At the r2SCAN level, Ga6PAs5 (P3m1) (+2.4% biaxial strain in the (10-10) plane, other dimensions held) shows a hole mass (harmonic mean over directions) of 0.117 m_e, an energy relative to the unstrained cell of 13.70 meV/atom and a mean in-plane stress, positive in tension of 4.014 GPa.

According to WC, Al1 H1 Sn1 Sr1 (P3m1) has a hole mass (harmonic mean over directions) of 0.194 m_e.

At the PBE+D3(BJ) level, Bi1 Ga1 In2 Se6 (R3) (shear strain of +1.8% between the [11-20] and [0001] directions) (remark: doubtful: the k-points may have missed a band edge, or a crossing of bands) shows a hole mass (harmonic mean over directions) of 0.541 m_e.

According to PBE, MgCdS2 (R-3m) (-1.5% biaxial strain in the (0001) plane) has a hole mass (harmonic mean over directions) of 0.724 m_e, an energy relative to the unstrained cell of 4.237 meV/atom and a mean in-plane stress, positive in tension of -2.220 GPa.

According to PBEsol, Al1 Ga1 N3 Y1 (Cm) has a hole mass (harmonic mean over directions) of 1.205 m_e.

At the PBEsol level, MgMnSeTe (Pmm2) shows a hole mass (harmonic mean over directions) of 0.799 m_e and a largest spin moment on one atom of 4.063 μB.

According to SCAN, In2GeSiO7 (Cm) (remark: doubtful) has a hole mass (harmonic mean over directions) of 2.400 m_e.

According to PBE, Hf2 O12 Si2 Sn1 Zr1 (C2) (remark: doubtful) has a hole mass (harmonic mean over directions) of 2.899 m_e.

At the LAK level, C5 Ge3 (P-43m) shows a hole mass (harmonic mean over directions) of 0.405 m_e.

According to LDA, Li1 Sb1 Te2 (C2) (remark: doubtful: the gap is so narrow that the bands may be inverted) has a hole mass (harmonic mean over directions) of 0.220 m_e.

At the r2SCAN level, HgZn2SeTe2 (P3m1) shows a hole mass (harmonic mean over directions) of 0.134 m_e.

At the PBEsol level, ordered Hf0.5Ti0.5O2 (Pc) (+0.75% strain applied along the [001] axis) shows a hole mass (harmonic mean over directions) of 1.133 m_e, an energy relative to the unstrained cell of 0.532 meV/atom and a uniaxial stress, positive in tension of 2.399 GPa.

At the GLLB-SC level, ordered PbS0.5Se0.5 (P-3m1) shows a hole mass (harmonic mean over directions) of 0.316 m_e.

At the PBE+D3(BJ) level, Sb1 Sc1 Se1 Te2 (P21/m) (biaxially strained by -3% in the (001) plane) shows a hole mass (harmonic mean over directions) of 0.373 m_e, an energy relative to the unstrained cell of 13.45 meV/atom and a mean in-plane stress, positive in tension of -2.570 GPa.

According to MS2, TaNbO5 (P2/m) has a hole mass (harmonic mean over directions) of 1.800 m_e.

According to PBE+D3(BJ), ordered WS1.75Se0.25 (P3m1) (shear strain of +3.6% between the [1-100] and [0001] directions) has a hole mass (harmonic mean over directions) of 0.822 m_e, an energy relative to the unstrained cell of 1.527 meV/atom and a shear stress of 0.732 GPa.